DFT results

- HfS2 (hafnium disulphide) (P-3m1), carriers: holes: a model fitted to full electron-phonon transport (PBEsol, on bands fitted to HSE06's, with spin-orbit coupling) (remark: not converged) peak directionally averaged thermoelectric power factor for holes, predicted by a model fit to full matrix elements 5.2 μW/(cm K²)
- potassium zirconium selenide K2ZrSe3 (Cmc21): strained cells' stresses (r²SCAN) longitudinal (P-wave) modulus fed into AMSET 36 GPa
- Zn3SbBr3 (Pm): HSE06 with spin-orbit coupling Rashba contribution to the spin texture at the valence band edge (HSE06) 53 %
- magnesium zirconium oxide Mg2Zr5O12 (P-1): r²SCAN+rVV10 shear modulus G 78 GPa, Young's modulus 206 GPa